Calculated properties

Task: estimate the HSE06 hybrid DFT result for an N vacancy near the interface of SiO2 on Si3N4 (model 2) (2.2 Å from interface 2 in a-Si$_{3}$N$_{4}$, coordinated by 3 Si) (remark: one site in one model; not converged with the cell's size; this method missed its lab check).
Answer: (+3/+1) charge transition level above the a-Si$_{3}$N$_{4}$ VBM 1.41 eV, trap level (+3/+1) below E$_{C}$ of a-Si$_{3}$N$_{4}$ 3.03 eV, (+3/+1) charge transition level above the a-SiO$_{2}$ VBM 4.03 eV and trap level (+3/+1) below E$_{C}$ of a-SiO$_{2}$ 3.44 eV

Q: What does TASK give for near-interfacial H_i defect in an a-Al$_{2}$O$_{3}$/a-Si$_{3}$N$_{4}$ stack (4.6 Å from interface 1 in a-Al$_{2}$O$_{3}$, bonded to 1 O for q = +1 and to 1 Al for q = -1) (remark: one site in one model; one charge is only metastable; the H stays a proton, with its electrons on the stack's own atoms; the same calculation in HSE06 missed its lab check)?
A: The (0/-1) charge transition level above the a-Si$_{3}$N$_{4}$ VBM is -1.12 eV.